Simulation summary

lone Cu adatom on an Si-doped Cu(100) surface (1/4 of top-layer sites substituted) / RPBE (remark: the same calculation in r2SCAN+rVV10 missed its lab check on metal adatoms; the added element's arrangement is assumed) / ΔE_ads from the free atom (negative = exothermic): -2.549 eV
a single Mo adatom on W(110) with Ti in a quarter of its top layer / GGA-PBEsol (remark: the same calculation in r2SCAN+rVV10 missed its lab check on metal adatoms; the added element's arrangement is assumed) / ΔE_ads from the free atom (negative = exothermic): -6.226 eV
Ru monomer on Co(0001) with a quarter of the first-layer atoms replaced by Cu / r2SCAN+rVV10 (remark: this method missed its lab check on metal adatoms; the added element's arrangement is assumed) / ΔE_ads from the free atom (negative = exothermic): -4.952 eV
single Ru adatom on a pseudomorphic Ru overlayer one atomic layer thick on Mo(110) / r2SCAN+rVV10 (remark: this method missed its lab check on metal adatoms; probably depends on the cell's size; the added element's arrangement is assumed) / ΔE_ads from the free atom (negative = exothermic): -5.509 eV
single iridium atom on the ruthenium (0001) surface covered by a full monolayer of hydrogen at fcc hollow sites / RPBE (remark: the same calculation in r2SCAN+rVV10 missed its lab check on metal adatoms; the adatom is metastable, as it's lower once it enters or rearranges the surface) / ΔE_ads from the free atom (negative = exothermic): -3.997 eV
a single Ir adatom on Si(100)-(2×1), with one Cl on each dimer atom / HSE06+D3(BJ)//r2SCAN+rVV10 (remark: the same calculation in r2SCAN+rVV10 missed its lab check on metal adatoms; the adatom is metastable, as it's lower once it enters or rearranges the surface; it lies within the top layers, so is no ordinary adatom) / ΔE_ads from the free atom (negative = exothermic): -5.487 eV
a single Cu adatom on two layers of pseudomorphic Cu on Rh(111) / r2SCAN+rVV10 (remark: this method missed its lab check on metal adatoms; the program warned about an electronic state; the slab's magnetism may be an artefact; the added element's arrangement is assumed) / ΔE_ads from the free atom (negative = exothermic): -3.165 eV